CN₂S₂F₂ (Fmm2) | r2SCAN+D4 | ΔHf -0.3 eV atom⁻¹
arsenolamprite (arsenic) | PBE | ΔHf 0.0 eV atom⁻¹ [experimental value: As (yellow): formation enthalpy = 14.6 kJ/mol (298 K)]
Cu₃TiTe₂ (copper titanium telluride) (R3̄m) | HSE06+D3 | ΔHf -0.2 eV atom⁻¹
PrMg₂Rh₂Zn₂ intermetallic (P4₂/mnm) | r²SCAN | ΔHf -0.5 eV atom⁻¹
CO₂Br₂ (C2/m) | r2SCAN+rVV10 | ΔHf -0.8 eV atom⁻¹
Th₃PaN (thorium protactinium nitride) (Pm3̄m) | r²SCAN | ΔHf -0.6 eV atom⁻¹
Na₂NiGe (sodium nickel germanide) (Cmcm) | r²SCAN | ΔHf 0.0 eV atom⁻¹
magnesium dibromide (P3̄m1) | r2SCAN+rVV10 | ΔHf -1.7 eV atom⁻¹ [experimental value: formation enthalpy = -524.3 kJ/mol (hexagonal, 298 K)]
orthorhombic Zn₂BaAs₂ | PBE | ΔHf -0.7 eV atom⁻¹
BaPdGe₃ (barium palladium germanide) (I4mm) | r²SCAN | ΔHf -0.6 eV atom⁻¹
IrAlSi (iridium aluminum silicide) (C2/m) | r²SCAN | ΔHf -0.7 eV atom⁻¹
vacancy-ordered double perovskite cesium hexabromoplatinate(IV) | r2SCAN+rVV10 | ΔHf -1.2 eV atom⁻¹
Pb₂AlBr₇ (lead aluminum bromide) (P31m) | r2SCAN+rVV10 | ΔHf -1.1 eV atom⁻¹
YNb₄C₅ (yttrium niobium carbide) (R3̄m) | r²SCAN | ΔHf -0.6 eV atom⁻¹
Li10Tl2S7 (R3m) | r2SCAN+rVV10 | ΔHf -1.2 eV atom⁻¹
Na₂MgSn intermetallic (P6₃/mmc) | r²SCAN | ΔHf -0.3 eV atom⁻¹